DFT results

Crystal	Symmetry	System	Method	E_surf [J/m^2]
tetragonal Hf₄TaOs₅(110) surface	P4/mmm	-	r²SCAN	2.6
cubic MnCo(210) surface	Pm-3m	-	r²SCAN	2.4
orthorhombic Sc₃Fe₂Si₃(130) surface	Cmcm	treated as non-magnetic	r²SCAN	1.9
orthorhombic Sr₂AgGe₃(012) surface	Fmmm	-	r²SCAN	0.8
SnB4O7	Pmn21	(010) surface	r²SCAN	0.6
ThMoSi2	Pnma	(011) surface	r2SCAN+rVV10	2.0
orthorhombic cyclooctasulfur oxide(010) surface	Pca2₁	-	r2SCAN+rVV10	0.1
trigonal Hf₂NbC₃(10-12) surface	P-3m1	-	r²SCAN	1.7
tetragonal Sc₃Ni₂Ir(110) surface	P4/mmm	treated as non-magnetic	r2SCAN+rVV10	1.8
TiW2Re	Immm	(114) surface	r²SCAN	3.6
monoclinic W₃Al₂Si₄(201) surface	C2	-	r²SCAN	2.3
orthorhombic ErPtSi(101) surface	Pnma	-	r²SCAN	1.4
tetragonal MgIn₂GeN₄(102) surface	I-42m	-	r²SCAN	1.7
hexagonal Hf₂NiAl₃(10-10) surface	P6₃/mmc	-	r²SCAN	1.9
orthorhombic LaRu₂B₂(101) surface	Fddd	-	r²SCAN	1.8
tetragonal PrRh₂Si₂(104) surface	I4/mmm	-	r²SCAN	1.6
triclinic Cu₁₉Sn₁₆(1-11) surface	P1	-	r²SCAN	0.9
Nb2FeB2	P4/mbm	(211) surface	r²SCAN	3.2
CoPd3Si8	Pm-3m	(111) surface, no spin	r²SCAN	1.0
tetragonal Zr₂Be₂In(301) surface	P4/mbm	-	r²SCAN	2.0
Mg2MoO4	P4122	(110) surface	r2SCAN+U	1.4
trigonal ZrCu₂P₂(10-11) surface	P-3m1	-	r²SCAN	0.8
tetragonal ordered CdTe₀.₂S₀.₈(312) surface	I-4	-	r²SCAN	0.4
LiSrYS3	Pnma	(012) surface	r²SCAN	0.7